First-principles data

When Bi_{Ge}-V_{Ge} in germanium (Ge) (at the measured lattice, charge -2, spin 1/2, about Cs symmetry, nucleus: Bi with 4 Ge at 2.73 to 3.20 Å, part of the defect, 3.29 Å from the atom with the most spin) is calculated with DD-PBE0 on HSE06 geometries (remark: probably depends on the cell's size; sensitive to the k-mesh; the isotropic part lacks core polarization), the A_iso(²⁰⁹Bi) is -25.9 MHz and the b for ²⁰⁹Bi (A∥ = a + 2b) is 0.65 MHz.